Computed values

* orthorhombic lanthanum scandate(001) surface, 11.3 Å film: PBEsol average nearest-neighbor distance 2.113 Å, z_max − z_min of the slab's atomic positions 10.11 Å, shortest interatomic distance d_min 1.965 Å
* rocksalt scandium nitride(110) surface, 6.4 Å film: PBE average nearest-neighbor distance 2.082 Å, z_max − z_min of the slab's atomic positions 4.539 Å, shortest interatomic distance d_min 2.079 Å
* lanthanum diantimonide(110) surface (Cmce), 6.7 Å film: PBE average nearest-neighbor distance 3.071 Å, z_max − z_min of the slab's atomic positions 6.244 Å, shortest interatomic distance d_min 2.877 Å
* LiAuO (I4/mmm), (100) surface, 9.2 Å film: PBE average nearest-neighbor distance 1.985 Å, z_max − z_min of the slab's atomic positions 8.109 Å, shortest interatomic distance d_min 1.847 Å
* Ni2AuSn (Fm-3m), (110) surface, 6.6 Å film: PBE average nearest-neighbor distance 2.636 Å, z_max − z_min of the slab's atomic positions 4.613 Å, shortest interatomic distance d_min 2.592 Å
* ZrTiN(010) surface (Cmmm), 11.5 Å film: PBE average nearest-neighbor distance 2.146 Å, z_max − z_min of the slab's atomic positions 10.56 Å, shortest interatomic distance d_min 2.096 Å
* IrCo2(11-20) surface (P-3m1), 5.3 Å film: PBE average nearest-neighbor distance 2.390 Å, z_max − z_min of the slab's atomic positions 3.730 Å, shortest interatomic distance d_min 2.343 Å
* ordered MoSe0.5Te1.5 (Pm), 2D sheet, 1 layer: PBE+D3(BJ) average nearest-neighbor distance 2.659 Å, thickness t measured between outermost atomic centres 10.45 Å, lattice parameter along the a axis 3.398 Å, length of lattice vector b 6.222 Å
* zirconium nitride(10-10) surface (P6_3/mmc), 11.0 Å film: PBEsol average nearest-neighbor distance 2.234 Å, z_max − z_min of the slab's atomic positions 9.607 Å, shortest interatomic distance d_min 2.189 Å
* tetragonal WSi2 (I4/mmm), (001) surface, 3.9 Å film: PBEsol average nearest-neighbor distance 2.514 Å, z_max − z_min of the slab's atomic positions 2.480 Å, shortest interatomic distance d_min 2.480 Å
* ordered Cd0.5Zn0.5Se(11-20) surface (P3m1), 6.1 Å film: LDA average nearest-neighbor distance 2.419 Å, z_max − z_min of the slab's atomic positions 4.558 Å, shortest interatomic distance d_min 2.344 Å
* scandium chloride (R-3), 2D sheet, 1 layer: PBE+D3(BJ) average nearest-neighbor distance 2.495 Å, thickness t measured between outermost atomic centres 2.852 Å, lattice parameter along the a axis 6.360 Å